HISS run on wurtzite GaN (P63mc), As on N's site next to B on Ga's site, net spin 1 μB at charge +1 and 0 μB at charge 0 (remark: such values missed their lab check) finished: PL band width W(0 K) for electron capture by the +1 state = 0.54 eV
r2SCAN+rVV10 run on otherwise clean AlN(11-20), reaction Cl* + H* → HCl(g) (recombinative desorption) at two bonded surface atoms (Al-Cl and N-H), 1.07 nm² cell (remark: its k-points omit Γ, so the gap may be too wide) finished: energy of the slab's highest occupied state with respect to vacuum prior to reaction = -6.22 eV, slab LUMO energy relative to vacuum before the reaction step = -2.64 eV, E_HOMO (slab, vs. vacuum, after reaction, any gas product removed) = -6.06 eV, position of the reacted slab's lowest empty electronic state relative to E_vac after release of any product gas = -2.03 eV
HSE06 ΔSCF run on pseudomorphic Si0.5Ge0.5 on Si(001), Ge atom (bonded to 3 Si at 2.38 to 2.40 Å and 1 Ge at 2.43 Å; 3.8 Å from the defect's centre; 0.7 Å into the Si0.5Ge0.5 from the interface) at a Ge vacancy (charge 0; 3.5 Å into the Si0.5Ge0.5 from the interface) in a stack (remark: atoms' shifts narrowly missed their lab check; one small model of the interface) finished: Ge 2p core-level shift relative to the same atom in the defect-free structure = -0.10 eV
HISS run on Ge dangling bond backed by two Ge atoms and one Si atom near the interface of SiO₂ on Si₀.₂₅Ge₀.₇₅(001) at its own lattice constant, 0.5 Å into the Si0.25Ge0.75 from interface 2, total charge 0, reaction: Ge-H + HF → Ge-F + H2 (remark: one path at one site in one model; not checked against measurements) finished: forward energy barrier = 1.84 eV
hybrid DFT (HSE06) run on sapphire (Al₂O₃), Ca(Al)–C(Al) center, charge -1, spin 1/2, about C1 symmetry, nucleus: O with 1 C at 1.35 Å and 2 Al at 1.89 to 2.08 Å, 1.35 Å from the atom with the most spin finished: a_iso(¹⁷O) = -38.9 MHz, anisotropic part b of the ¹⁷O hyperfine interaction (A∥ = a_iso + 2b) = -12.7 MHz, nuclear quadrupole coupling constant of ¹⁷O = -8.22 MHz, quadrupolar asymmetry parameter η_Q = 0.59, ∫(ρ↑ − ρ↓) dV over the atom's Voronoi cell = 0.065 electrons, N_s↑ − N_s↓ in the atom's PAW sphere = 0.004 electrons
r2SCAN+rVV10 run on magnesium-doped Hf₀.₂₅Zr₀.₇₅O₂ in the polar Pca2_1 phase, Mg on 6.25% of cation sites with compensating V_O on 3.12% of O sites, stress-free, one Zr₂₃Hf₇Mg₂O₆₂ SQS, monodomain, 1 = long axis, 3 = polarization direction with fluorite as the nonpolar reference finished: electronic (clamped-ion) part of the piezoelectric coefficient e33 = 0.54 C/m2, e33^int = -1.31 C/m2, C33 at fixed internal atomic coordinates = 431 GPa
PBE0-D3(BJ)/SMD//B3LYP-D4 run on conversion of Y(OH)₂(OHf(OH)₃)(H₂O) into Hf(OH)₃(OOH) and Y(OH)₃(H₂O) by reaction with H₂O₂ in water, un-ionized molecules at 1 M in pure water, without explicit solvation (remark: checked against only a few measurements) finished: G(products) − G(reactants) at 25 °C = 16.3 kJ/mol
DD-PBE0 on r2SCAN+rVV10 geometries run on SrTiO₃–SrZrO₃ perovskite superlattice with (110) orientation, 1 + 3 cation layers per period, relaxed at zero stress, P21 (remark: not checked against measurements) finished: calculated bandgap = 5.10 eV